Simulation summary

Measurements on Ti3AlC (Pm-3m) find a = 4.156 Å (perovskite).
Task: estimate the GGA-PBE result for cubic Ti3AlC [Pm-3m].
Answer: unit cell dimension a 4.179 angstrom, D_calc 4.154 g/cm^3 and average nearest-neighbour interatomic distance 2.263 angstrom

Q: What does GGA-PBE give for cubic LiMn2S4 [Fd-3m]?
A: The cell volume per atom is 17.0 Å³ per atom.